Simulation summary

With rev-vdW-DF2, we obtain for the RhCl(CO)2* + O* → RhCl(CO)* + CO2* step on the (100) surface of Rh (remark: the saddle is only one stage's, and another may be higher; a lower path, on which other bonds change too, may exist; DFT didn't follow the whole path) a Rh-C distance in the transition state (breaking bond) of 2.19 Å, a C-O distance in the transition state (forming bond) of 1.74 Å, a magnitude of the transition state's imaginary frequency (rigid slab) of 425 cm-1, a net Bader charge on the adsorbate in the transition state of -1.04 e and a zero-point correction to the forward barrier of 0.00 eV.